Calculated properties

Task: estimate the r²SCAN ΔSCF on r²SCAN+rVV10 geometries result for a C atom (bonded to 3 H and C; one of 3 alike) of intact adsorbed tBuCOOH on Mo(110), with half a layer of O in threefold hollows (2×1) (coverage 0.89 per nm²) (remark: its lab check passed, but had no case like this; the hole is probably overscreened in this small cell; a charge-transfer final state, so the main line may lie higher).
Answer: core-level C 1s binding energy (from the Fermi level, calibrated to one measured line) 285.62 eV

Task: estimate the PBEsol ΔSCF on r²SCAN+rVV10 geometries result for a C atom (bonded to O and 2 C, and to Ti of the surface) of intact adsorbed hexafluoroacetylacetone (enol) on fully oxygen-covered TiN(111), with the O adatoms extending the N sublattice and a third of them carrying H (1.08 nm⁻² coverage) (remark: its lab check passed, but had no case like this; an idealized termination; a bond of the surface opens).
Answer: core-level C 1s binding energy (from the Fermi level, calibrated to one measured line) 285.67 eV

Q: What does r²SCAN ΔSCF on r²SCAN+rVV10 geometries give for a C atom (in C2H6Al; bonded to 3 H and Al) of reacted AlHMe2 (split into C2H6Al (on Rh) and H (on Rh)) on uncovered (111) face of rhodium (1.01 nm⁻² coverage) (remark: its lab check passed, but had no case like this; other products may be lower)?
A: The core-level C 1s binding energy (from the Fermi level, calibrated to one measured line) is 283.27 eV.

Task: estimate the r²SCAN ΔSCF on r²SCAN+rVV10 geometries result for a surface C atom (bonded to 3 H, and to C of the adsorbate; 1.8 Å below the adsorbate-free surface's top heavy atom) beside reacted benzaldehyde (turned into C8H9O (with CH3 from the slab, on Si)) on amorphous SiO2 with 4.1 Si-CH3 per nm² (coverage 0.69 per nm²) (remark: its lab check passed, but had no case like this; one small patch, and a learned potential made the glass; other products may be lower).
Answer: core-level C 1s binding energy (from the vacuum level of the adsorbate-free surface, calibrated to one measured line) 289.14 eV

Q: What does HSE06 ΔSCF on r²SCAN+rVV10 geometries give for a C atom (in C2H5Zn; bonded to 3 H and C) of the adsorbed product of the step O-H* + ZnEt2 → O-ZnEt* + C2H6 on amorphous InGaZnO4 with 6.9 OH per nm² (coverage 0.86 per nm²) (remark: its lab check passed, but had no case like this; one small patch, and a learned potential made the glass; the surface is metastable, as it has a lower form; the product may have lower forms)?
A: The core-level C 1s binding energy (from the vacuum level of the adsorbate-free surface, calibrated to one measured line) is 289.44 eV.

Q: What does r²SCAN ΔSCF on r²SCAN+rVV10 geometries give for a C atom (in C6H10; bonded to 3 H and C; one of 2 alike) of reacted 3-hexyne (inserted into a surface Si-N bond) on amorphous Si3N4 with 4.3 NH2 and 4.3 NH per nm² (coverage 0.86 per nm²) (remark: its lab check passed, but had no case like this; one small patch, and a learned potential made the glass; the surface is metastable, as it has a lower form; other products may be lower)?
A: The core-level C 1s binding energy (from the vacuum level of the adsorbate-free surface, calibrated to one measured line) is 288.93 eV.

Task: estimate the r²SCAN ΔSCF on r²SCAN+rVV10 geometries result for a C atom (bonded to 3 H and C) of intact adsorbed (1,3-cyclohexadiene)(methylcyclopentadienyl)iridium on Ir(111)-(2×2) with 0.25 ML of O in fcc sites (0.98 nm⁻² coverage) (remark: its lab check passed, but had no case like this; the hole is probably overscreened in this small cell).
Answer: core-level C 1s binding energy (from the Fermi level, calibrated to one measured line) 286.04 eV

Q: What does PBEsol ΔSCF on r²SCAN+rVV10 geometries give for a C atom (in C4H10Al; bonded to 2 H, C and Al; one of 2 alike) of the adsorbed product of the step Si-H* + AlEt3 → Si-AlEt2* + C2H6 on Si(100)-(2×1), with one H on each dimer atom (coverage 0.85 per nm²) (remark: its lab check passed, but had no case like this; the product may have lower forms)?
A: The core-level C 1s binding energy (from the vacuum level of the adsorbate-free surface, calibrated to one measured line) is 288.41 eV.